DFT results

K2NiO2 in I4/mmm, Ba substituting for K, under -1% of biaxial strain in the (001) plane, 1 in 10; GGA-PBEsol; theoretical max. energy gap near EF 0.571 eV; theoretical HOMO-LUMO gap 0.000 eV
In2PtSr in No. 63, (001)-oriented surface, film 12.0 angstroms in thickness; GGA-PBEsol; workfunction 3.66 eV
NiCu2 in Fm-3m, (311) surface, 11.4 Å film; MEAM (force field); E_surf 1.21 J/m2
dicobalt silicide in No. 62, (001)-oriented surface, film 13.9 angstroms in thickness; GGA-PBEsol; net spin moment 0.26 μB/atom